tetragonal InN3Sc2(110) slab (I4/mmm, No. 139), thickness t = 6.9 Å | PBE | specific surface energy: 1.0 J m⁻²
rhombohedral AsSbSnZn(11-20) slab (R3m, No. 160), thickness t = 10.6 Å | PET-MAD-S 1.6 (machine-learned potential) | specific surface energy: 0.6 J m⁻²
zinc-blende GaP (F-43m), (110) surface, 7.8 Å film | PBEsol | specific surface energy: 0.9 J m⁻²; vs experiment: surface energy 1.9 J/m² (zinc-blende, (110) face)
cubic Mo(110) slab (Im-3m, No. 229), thickness t = 11.2 Å | PBE | specific surface energy: 2.9 J m⁻²; vs experiment: Mo (Im-3m): mean surface energy 1.96 J/m² (solid-vapor, at the melting point)